DFT results

PBEsol+DMFT at 600 K with a fixed double counting run on Ti3CrC4 [Cmmm], double counting: fixed, bands: pbesol, kelvin: 600 finished: magnetic-ion contribution to the states at the poorer edge of the DMFT gap (0 if there is no gap or a wide band sets it) = 0.00 %
r2SCAN run on Ba₃La₂Sb₄ [P6₃/mcm] finished: cell volume per atom = 37 Å³/atom
r2SCAN run on WMnCo₂ [P2₁/m] finished: net magnetization = 0.0 μB/atom
PET-MAD, harmonic, on a structure that the potential relaxed and DFT didn't run on Bi₂SO₅ [P-1] finished: wavenumber of the lowest-lying q = 0 optical phonon computed with an ML potential (negative for an unstable mode) = 17 1/cm, highest zone-centre mode wavenumber from an ML force field neglecting LO/TO splitting = 1133 1/cm, MLIP-predicted frequency of the softest cell-doubling mode (negative for an unstable mode) = -8 1/cm, largest imaginary phonon frequency from a machine-learning potential (given as negative, 0 if none) = -8 1/cm, maximum phonon frequency (machine-learning potential) = 1137 1/cm
r²SCAN+U run on MnO [Pm-3n] finished: maximum local magnetic moment = 4.02 μB, magnetisation μ0M = 0.00 T, energy by which FM order is favored over the best competing order = -114 meV per magnetic atom [measured: MnO (Fm-3m): ordered moment = 5 μB (for Mn, neutron diffraction)]
the learned potential PET-MAD, at its own relaxed structure and not DFT's run on SrSnF₆ [P4₂/m] finished: volume after relaxation with a machine learning potential = 14.71 Å³/atom, E_f (MLIP energies, MLIP-relaxed geometries) = -3.341 eV atom⁻¹, machine-learned force field energy above the hull of competing phases at MLFF-optimised geometries = -57 meV atom⁻¹
r2SCAN run on LiMg₃Co₄Mn₈S₁₆(112) [P-4m2] finished: γ_surf = 0.7 J/m²
r²SCANh run on NaGaTe₂ [Pna2₁] finished: net magnetization = 0.0 μB/atom
r²SCAN+U, by a search for non-collinear orders run on Fe₃WO₆ [Pa-3] finished: net magnetic moment (non-collinear calculation) = 0.00 μB per formula unit
r2SCAN run on Zn₂TiWN₄ [P6₃/mmc] finished: enthalpy of formation = -0.7 eV atom⁻¹
r2SCAN run on La₃Y₂Si₅ [Pnma] finished: enthalpy of formation = -0.8 eV atom⁻¹
r²SCAN+rVV10 run on Cu₂Te [C2/m], non-spin-polarized finished: cell volume per atom = 19 Å³/atom
DD-r²SCANH with spin-orbit coupling run on BaC₂ [I-4m2] finished: calculated bandgap energy = 5.1 eV
r2SCAN run on Zr₅W₆B₆ [P2₁/m], non-spin-polarized finished: enthalpy of formation = -0.5 eV atom⁻¹
the RPA on the bulk modulus (on r²SCAN's orbitals) run on Hf₂Si [Fddd] finished: RPA bulk modulus = 150 GPa
r2SCAN run on ZnWSiN4 [P21] finished: net magnetization = 0.0 μB/atom
r2SCAN run on CsZr₃F₁₃(10-12) [P6₃mc] (remark: perhaps lowered by a distortion) finished: γ_surf = 0.4 J/m²
HSE06 run on Bi₂SnO₆ [P-1] finished: calculated minimum direct band gap = 2.09 eV
BEEF-vdW run on ZrNbWN₅ [Pnma], compare: mixture finished: DFT formation energy E_form (BEEF-vdW) = -0.814 eV atom⁻¹, BEEF-vdW ensemble standard deviation of the formation energy = 0.217 eV atom⁻¹, spread in the energy relative to the mixture of competing phases = 28 meV atom⁻¹, fraction of ensemble samples in which its formation from the competing phases is energetically favourable = 41 %
HSE06 run on FeAsTe [Pbca] finished: calculated minimum direct band gap = 1.73 eV
r²SCAN+rVV10 run on InAlSnO5 [Cc] finished: cell volume per atom = 11 Å³/atom
r²SCAN+D4 run on Ge₃Sb₂Se₃ [Pm-3m] finished: enthalpy of formation = 0.0 eV atom⁻¹
r2SCAN run on Cu3Zn2Ga3S8 [P-4], (110) surface finished: γ_surf = 0.6 J/m²
r²SCAN+rVV10 run on LiCaB₃As [I4/mmm] finished: mass per unit volume = 3.14 g/cc, energy relative to competing phases = 13 meV atom⁻¹, cohesive energy per atom = 4.99 eV atom⁻¹, density of states at the Fermi level = 0.07 per eV per atom
r2SCAN run on LiPt₂Al(010) [P2₁] finished: γ_surf = 1.4 J/m²
r2SCAN run on Ca₄MgCdNiS₇ [R3m] finished: cell volume per atom = 21 Å³/atom
r²SCANh run on KSr₂Ni₂O₆ [C2/c] finished: calculated bandgap energy = 2.0 eV
r2SCAN run on LiTa₁₂O₁₂ [Pmm2] finished: enthalpy of formation = -2.0 eV atom⁻¹
r2SCAN run on MgVBe₂ [P3m1] finished: enthalpy of formation = 0.0 eV atom⁻¹
r2SCAN run on MnCo₂As [Cmcm] finished: net magnetization = 0.0 μB/atom
the RPA on formation and cohesion (on r²SCAN's orbitals) run on PF₃ [P6₃] finished: compound formation energy from RPA total energies = -2.38 eV atom⁻¹, RPA cohesive energy = 3.76 eV atom⁻¹
r2SCAN run on Fe₅ZrO₈ [R3m] finished: cell volume per atom = 11 Å³/atom